We ran r²SCAN on interstitial N at the coincidence interface of C54 TiSi2(001) with N-terminated TiN(111) (most stable site, one solute atom per 1.38 nm², matched at 7:19 surface cells, rotated by 4.2°, TiN strained by -3.1% and -3.6%, with a the shortest axis and c the longest) (remark: an idealized interface, with no sites tried inside the TiN) and found that its shortest N-Si distance from the solute is 1.80 Å, its shortest N-Ti distance from the solute is 2.24 Å, its Bader charge of the N solute is -2.35 e and its Voronoi volume of the N solute is 10.9 Å³.
We ran GGA-PBEsol on interstitial carbon diffusion in corundum (alumina) (path: the lowest for long-range travel, charge +4) (remark: depends on the cell's size; not checked against measurements) and found that its migration barrier is 3.45 eV.